compound, space group, system, functional, remark, "site energy (0.4 Å from the fault's middle towards the anion face, in cubic stacking) [eV]", "site energy (3.1 Å from the fault's middle towards the cation face, in cubic stacking) [eV]"
CdSe, "P6₃mc, no. 186", "Sb on Se's site at the I2 stacking fault on (0001), charge q = -1, vs. the same site in the bulk on the polar fault's lower-energy side", HSE06 on r2SCAN geometries (VASP), not checked against measurements; uncertain by about 0.01 eV from the potential step across the fault, 0.005, -0.009